Computed values

hexagonal ordered Ge0.5Si0.5O2 (P63, #173)
functional: rSCAN
theoretical band-gap energy: 4.87 eV

InGaO3 (Cm), -3% uniaxial strain along [010]
functional: DFT (PBEsol)
theoretical band-gap energy: 1.18 eV
experiment: unstrained InGaO3 (β-Ga2O3 type, C2/m): band gap 3.3 eV (approximate)

tetragonal GaInAl2N4 (P4/mmm, #123)
functional: revPBE
theoretical band-gap energy: 1.30 eV

Ge2SiN4 (P21/m)
functional: PBE0@PBE
theoretical band-gap energy: 5.20 eV